Calculated properties

- CoHf6N4 in Cmcm: DFT (r2SCAN) mean atoms-in-molecules (AIM) charge on Co -2.18 e, mean atoms-in-molecules (AIM) charge on Hf 1.69 e, mean atoms-in-molecules (AIM) charge on N -1.99 e